crystal & case & functional & remark & energy change of the reaction (products minus reactants) [eV] \\
\hline
threefold-coordinated Ga with a dangling bond, bonded to two As and one O, near the interface of Al$_2$O$_3$ on the Ga-terminated GaAs(001) surface & 0.8 Å into the GaAs from interface 1, the upper cation-terminated (001) face of GaAs against Al2O3, total charge 0, reaction: among the atoms of Ga-H + HF, a step that breaks Ga-H, Al-O, Al-O, O-Al and F-H and forms Ga-O, O-Al, O-Al, Al-F, Al-F, Al-O, Al-O and H-H & RPBE & one path at one site in one model; the start is hardly a minimum; the products have a lower arrangement; not checked against measurements & -1.22 \\
near-interface O vacancy in HfO$_2$/Si(001) & 1.1 Å into the amorphous HfO2 from interface 1, the upper (001) face of Si against HfO2, total charge 0, reaction: the O vacancy + H2 → 2 H on its cations & HSE06 & one path at one site in one model; the bonds that change differ from those named; an end point may not be fully relaxed; the path dips below its end; the reactants have a lower arrangement; not checked against measurements & -0.44 \\
near-interface Ge dangling bond with two Si and one Ge back-bonds at SiO$_2$ on strain-relaxed Si$_{0.5}$Ge$_{0.5}$(001) & 0.9 Å into the Si0.5Ge0.5 from interface 1, total charge 0, reaction: Ge-H + H′2 → Ge-H′ + HH′ & r2SCAN+rVV10 & one path at one site in one model; the same calculation in HSE06 missed its lab check & 0.00 \\
a Si dangling bond (backed by two Si and one O) near the interface of SiO2 on Si(001) (model 3) & 0.7 Å into the Si from interface 2, total charge -1, reaction: Si-H + H in a bond of the channel → bare Si + H2 & r2SCAN & one path at one site in one model; the bonds that change differ from those named; the products have a lower arrangement; the same calculation in HSE06 missed its lab check & 0.86 \\
O vacancy near the interface of SiO$_2$ on Si$_{0.75}$Ge$_{0.25}$(001) at the in-plane lattice constant of Si & 0.9 Å into the Si0.75Ge0.25 from interface 1, total charge 0, reaction: Si-Si + HCl → Si-Cl + H-Si & r2SCAN+rVV10 & one path at one site in one model; an end point may not be fully relaxed; not checked against measurements & -1.14 \\
regular Ge-O bond adjacent to the GeO$_2$/Ge(001) interface & 1.4 Å into the amorphous GeO2 from interface 1, total charge 0, reaction: among the atoms of Ge-O + H2O, a step that breaks Ge-O and O-H and forms Ge-O and O-H & r2SCAN+rVV10 & one path at one site in one model; not checked against measurements & 0.26 \\
Ge dangling bond backed by two Ge atoms and one Si atom near the interface of SiO$_2$ on Si$_{0.25}$Ge$_{0.75}$(001) at its own lattice constant & 0.5 Å into the Si0.25Ge0.75 from interface 2, total charge 0, reaction: Ge-H → bare Ge + H in a nearby bond & HSE06 & one path at one site in one model; this method missed its lab check & 1.40 \\
near-interface N dangling bond with two Si back bonds for Si$_3$N$_4$ on polar-oriented Al$_{0.25}$Ga$_{0.75}$N & 4.8 Å into the amorphous Si3N4 from interface 2, the N face, (000-1), of Al0.25Ga0.75N against Si3N4, total charge 0, reaction: N-H + H′2 → N-H′ + HH′ & HSE06 & one path at one site in one model; not checked against measurements & 0.00 \\
near-interfacial V_O in an amorphous Al$_2$O$_3$/SiO$_2$ bilayer, both layers amorphous & 1.2 Å into the amorphous Al2O3 from interface 2, total charge +1, reaction: H in the O vacancy → the vacancy + H on a nearby anion & HISS & one path at one site in one model; may include a change elsewhere in the stack; not checked against measurements & 1.38 \\
an O vacancy near the interface of amorphous HfO2 on monolayer MoS2 & 3.1 Å into the amorphous HfO2 from interface 1, total charge +2, reaction: among the atoms of H in the O vacancy + H on a nearby anion, a step that breaks O-H and forms Hf-H, O-H and O-H & HISS & one path at one site in one model; not checked against measurements & 0.36 \\
near-interfacial V_O in an amorphous HfO$_2$/SiO$_2$ bilayer, both layers amorphous & 0.6 Å into the amorphous HfO2 from interface 2, total charge +2, reaction: H in the O vacancy + H on a nearby anion → the vacancy + H2 & r2SCAN & one path at one site in one model; may include a change elsewhere in the stack; an end point may not be fully relaxed; the reactants have a lower arrangement; the products have a lower arrangement; not checked against measurements & 0.17 \\
regular As-As bond near the Al$_2$O$_3$/As-terminated In$_{0.5}$Ga$_{0.5}$As(001) interface & 1.2 Å into the In0.5Ga0.5As from interface 1, the upper As-terminated (001) face of In0.5Ga0.5As against Al2O3, total charge 0, reaction: among the atoms of As-As + HCl, a step that breaks As-As and As-H and forms As-As and As-H & r2SCAN & one path at one site in one model; not checked against measurements & -0.77 \\
a Si dangling bond (backed by one Ge, one O and one Si) near the interface of HfO2/SiO2 on Si0.5Ge0.5(001) strained to Si & 0.7 Å into the Si0.5Ge0.5 from interface 1, the upper (001) face of Si0.5Ge0.5 against SiO2, total charge 0, reaction: among the atoms of Si• + H2S, a step that breaks Ge-Si, Hf-S and S-H and forms Si-H and Si-S & r2SCAN & one path at one site in one model; not checked against measurements & 0.05 \\